Relaxed structures from a DFT study of cleavage through a sheet of Sn on Cu sites in the (111) plane of Cu (Fm-3m); 9.04 Sn per nm² or 1 per 2 primitive cells of the plane, neutral cell, cut between atomic planes 2.06 Å apart

They can include metastable forms, forms that only their symmetry keeps from distorting, and reference structures, such as a clean host or a free molecule. Many lattices were held, and may come from another functional. Learned potentials proposed many of the starting structures, and made any amorphous part.

A slab (13 Cu and 1 Sn atoms), relaxed in r2SCAN with the first 2 atoms held:
14
Lattice="2.5267 0 0 0 4.3764 0 0 0 24.9" pbc="T T F"
Cu 1.265 0.729 12.439
Cu 0.002 2.918 12.439
Cu 1.265 0.727 6.288
Cu 0.002 2.917 6.292
Cu 0.002 1.457 8.334
Cu 1.265 3.646 8.335
Cu 0.002 0 10.385
Cu 1.265 2.191 10.383
Cu 0.002 1.448 14.481
Cu 1.265 3.653 14.506
Cu 1.265 2.17 16.499
Cu 0.002 0.015 16.587
Cu 0.002 2.819 18.531
Sn 1.265 0.638 19.358

A periodic cell of the crystal with a sheet of the guest (13 Cu and 1 Sn atoms), relaxed in r2SCAN with its height free:
14
Lattice="2.5267 0 0 0 4.3764 0 -1.2634 0.7294 15.0166" pbc="T T T"
Cu 1.263 0.741 1.312
Cu 0 2.897 1.262
Cu 1.263 3.637 3.332
Cu 0 1.458 3.35
Cu 1.263 2.187 5.405
Cu 0 4.373 5.4
Cu 1.263 0.733 7.471
Cu 0 2.918 7.467
Cu 0 1.469 9.539
Cu 1.263 3.648 9.521
Cu 1.263 2.209 11.609
Cu 0 4.365 11.559
Sn 1.263 0.729 13.944
Cu 0 2.918 13.944

A periodic cell of the crystal with a sheet of the guest (13 Cu and 1 Sn atoms), relaxed in r2SCAN with its height free:
14
Lattice="2.5267 0 0 0 4.3764 0 -1.2634 0.7294 15.6436" pbc="T T T"
Cu 1.226 0.627 1.65
Cu -0.038 2.807 1.63
Cu -0.038 1.371 3.686
Cu 1.226 3.547 3.693
Cu 1.226 2.114 5.749
Cu -0.038 4.301 5.734
Cu 1.226 0.676 7.79
Cu -0.038 2.866 7.802
Cu 1.226 3.62 9.842
Cu -0.038 1.426 9.85
Cu 1.226 2.174 11.896
Cu -0.038 4.373 11.89
Cu -0.038 2.968 13.921
Sn 1.226 0.786 14.915
